oxygen vacancy with an added fluorine atom near the interface of orthorhombic Hf0.5Zr0.5O2(100) deposited on amorphous SiO2, 1.8 Å into the orthorhombic Hf0.5Zr0.5O2 from interface 2 by r2SCAN (remark: one site in one model; not checked against measurements) → binding energy (positive if bound) relative to interstitial F 3.5 Å into the orthorhombic Hf0.5Zr0.5O2 (Fermi level at the VBM of orthorhombic Hf0.5Zr0.5O2) 3.37 eV, binding energy (positive if bound) relative to interstitial F 3.5 Å into the orthorhombic Hf0.5Zr0.5O2 (Fermi level at mid-gap of orthorhombic Hf0.5Zr0.5O2) 3.37 eV, binding energy (positive if bound) relative to interstitial F 3.5 Å into the orthorhombic Hf0.5Zr0.5O2 (Fermi level at the CBM of orthorhombic Hf0.5Zr0.5O2) 0.15 eV